{"compound": "HfNbInC", "space_group": "P63mc", "system": "pair: Hf Nb", "method": "PET-MAD, in a cluster expansion on structures that the potential relaxed and DFT didn't", "antisite fraction at 1000 K from an MLIP-based cluster expansion [%]": 50, "cluster-expansion ordering energy based on a machine-learned interatomic potential [meV per atom]": -8}
{"compound": "Ba2CoO3", "space_group": "Immm", "system": "(001) surface", "method": "r2SCAN+rVV10", "ionisation energy [eV]": 1.74}